{"compound": "α-cristobalite SiO2(101) slab bearing 4.9 single silanols (≡Si-OH) per square nanometer of surface", "system": "band of the bend of OH bonded to Si (mixed with the Si-O stretch of OH bonded to Si; the higher in wavenumber of 2 such; 2 modes per cell) at the reacting site after the step Hf-O-H* + HfCl4 → Hf-O-HfCl3* + HCl (earlier: HfCl4 binds at O-H and loses Cl as HCl, then H2O replaces the grafted group's Cl with OH, releasing HCl (three times)), slab model with a cell area of 1.6 nm²", "method": "r2SCAN+rVV10", "remark": "not checked against measurements; the product may have lower forms", "per-cell infrared absorption intensity for light polarized normal to the surface [km/mol]": 220}
{"compound": "β-Si3N4(0001) (NH2: 6.0 nm⁻², NH: 6.0 nm⁻²)", "system": "band of the antisymmetric N-H stretch of weakly hydrogen-bonded NH2 bonded to Si (one mode per cell) at the reacting site after the step N-HfCl3* + N2H4 → N-HfCl2(NHNH2)* + HCl (earlier: HfCl4 binds at N-H and loses Cl as HCl), slab model with a cell area of 1.5 nm²", "method": "GGA-PBEsol", "remark": "not checked against measurements; the product may have lower forms; rough, from few k-points", "in-plane infrared intensity I_x + I_y per cell [km/mol]": 110}
{"compound": "Si(110) with 100% of its topmost atoms present as Si–H (one H each)", "system": "band of the umbrella of CH3 bonded to Si (3 modes per cell) at the reacting site after the step Si-H* + SiMe3(NMe2) → Si-SiMe3* + HNMe2, slab model with a cell area of 1.3 nm²", "method": "r2SCAN+rVV10", "remark": "not checked against measurements; the product may have lower forms", "per-cell infrared absorption intensity for light polarized normal to the surface [km/mol]": 4.7}
{"compound": "amorphous InGaZnO4 with a surface OH density of 6.9 nm⁻²", "system": "band of the Ga-O stretch of OH bonded to Ga (one mode per cell) at the reacting site after the step O-SiH3* + H2O → O-SiH2(OH)* + H2 (earlier: SiH3(NiPr2) binds at O-H and loses NiPr2 as HNiPr2), slab model with a cell area of 1.2 nm²", "method": "r2SCAN+rVV10", "remark": "not checked against measurements; one small patch, and a learned potential made the glass; the product may have lower forms", "per-cell infrared absorption intensity for light polarized normal to the surface [km/mol]": 12}
{"compound": "Ru(0001) covered by a quarter monolayer of hcp-hollow O in a (2×2) structure", "system": "band of the bend of CH bonded to two C and Pt (the 2nd highest in wavenumber of 7 such; one mode per cell) at the reacting site after the step Pt(MeCp)Me3 → Pt(MeCp)Me2* + Me*, slab model with a cell area of 1.0 nm²", "method": "GGA-PBEsol", "remark": "not checked against measurements; the product may have lower forms", "per-cell infrared absorption intensity for light polarized normal to the surface [km/mol]": 0.1}
{"compound": "bare (110) facet of InP", "system": "band of the Mo-P stretch of P bonded to three In and Mo (mixed with the motion of the slab's own bonds; one mode per cell) at the reacting site after the step MoO2Cl2 → MoO2Cl* + Cl*, slab model with a cell area of 1.5 nm²", "method": "rev-vdW-DF2", "remark": "not checked against measurements; the product may have lower forms", "per-cell infrared absorption intensity for light polarized normal to the surface [km/mol]": 4.7}
{"compound": "AlN(10-10) with 1 ML OH atop surface Al and 1 ML H atop surface N (one per site)", "system": "band of the O-H stretch of weakly hydrogen-bonded OH bonded to Al (one mode per cell) at the reacting site after the step O-H* + MoO2Cl2 → O-MoO2Cl* + HCl, slab model with a cell area of 0.9 nm²", "method": "r2SCAN+rVV10", "remark": "not checked against measurements; the product may have lower forms", "per-cell infrared absorption intensity for light polarized normal to the surface [km/mol]": 17}
{"compound": "hydroxylated monoclinic HfO2(-111), with 2.3 terminal OH and 2.3 bridging OH per nm²", "system": "band of the bend of OH bonded to two Hf (the highest in wavenumber of 4 such; one mode per cell) at the reacting site before the step O-H* + O-MoO2Cl* → (O)2MoO2* + HCl (earlier: MoO2Cl2 binds at O-H and loses Cl as HCl), 1.3 nm² cell", "method": "rev-vdW-DF2", "remark": "not checked against measurements; other bonds also changed, which the equation doesn't show", "per-cell infrared absorption intensity for light polarized normal to the surface [km/mol]": 0.2}